[HSE06 hybrid DFT] SiO2 on the {0001} faces of 4H-SiC, added C atom (bonded to 4 Si at 1.80 to 1.93 Å; 5.9 Å into the 4H-SiC from the interface at the C face (000-1) of 4H-SiC) at interstitial C (charge -2; 5.9 Å into the 4H-SiC from the interface at the C face (000-1) of 4H-SiC) in a stack (remark: one small model of the interface; includes a wider rearrangement of the stack; atoms move off their sites): intrinsic-atomic-orbital (IAO) charge of C (ground state) = -1.07 e